Calculated properties

formula & case & theory & remark & isotropic ¹⁷⁷Hf hyperfine coupling a [MHz] & axial ¹⁷⁷Hf hyperfine coupling b (A∥ = a + 2b) [MHz] \\
\hline
monoclinic hafnia & Ti interstitial (Ti$_\text{i}$), charge -1, spin 1/2, about C1 symmetry, nucleus: Hf with 7 O at 2.03 to 2.25 Å, 5.15 Å from the atom with the most spin & PBEsol on HSE06 geometries & hardly checked against measurements for such a metal; the orbital term is left out, and may be large; the isotropic part lacks core polarization & 18.0 & 0.43 \\